ZnAu$_{2}$Ta (P4/mmm, tetragonal)
functional: r²SCAN
Au–Zn nearest-neighbor distance: 2.75 Å
Ta–Au nearest-neighbor distance: 2.88 Å

TcFeSr$_{2}$O$_{6}$ (I4/m, tetragonal)
functional: r2SCAN+U
imaginary part of the interband dielectric function at 3 eV: 2.3
imaginary part of the interband dielectric function at 5 eV: 3.1

KAsH (C2/m)
functional: r2SCAN shifted to the HSE06 gap
calculated energy difference ΔE (absorption onset minus band gap): 0.18 eV
optical absorption edge at 10 μm⁻¹ (direct transitions only): 2.66 eV
coefficient of direct absorption for 589 nm light: 3.5 per μm
theoretical maximum power conversion efficiency of a 0.5 μm thick solar cell from direct absorption: 21.2 %

Ga$_{2}$MnSe$_{3}$S (P1, triclinic)
functional: r²SCAN
24 component of the elastic stiffness tensor in Voigt notation: 2.4 GPa
25 component of the elastic stiffness tensor in Voigt notation: 0.1 GPa
26 component of the elastic stiffness tensor in Voigt notation: 0.1 GPa
34 component of the elastic stiffness tensor in Voigt notation: 2.5 GPa
35 component of the elastic stiffness tensor in Voigt notation: -2.6 GPa
36 component of the elastic stiffness tensor in Voigt notation: 0.4 GPa

MnTlBr$_{3}$ (Pnma, orthorhombic)
functional: r2SCAN+U+rVV10
mean atoms-in-molecules (AIM) basin volume for Tl: 29.6 Å³
mean atoms-in-molecules (AIM) basin volume for Mn: 12.3 Å³
mean atoms-in-molecules (AIM) basin volume for Br: 33.2 Å³

SrPb3F8 (I4/mmm)
functional: r²SCAN
m*$_{DOS}$ (electrons): 4.1 m₀
effective density of states for electrons at T = 300 K: 2.1e+20 per cm³
spacing of the two lowest CBs: 0.38 eV
hole mass: 5.2 m₀
valence-band density-of-states effective mass: 10 m₀
effective valence band density of states (300 K): 8.3e+20 per cm³

WRb$_{2}$I$_{2}$Br$_{4}$ (I4/mmm, tetragonal)
functional: r2SCAN+U+rVV10
unsigned on-site spin magnetic moment (W, w/ SOC): 1.36 Bohr magnetons

Y3Ag3HfSe8 (R-3m)
functional: r2SCAN+rVV10
enthalpy of formation: -1.4 eV per atom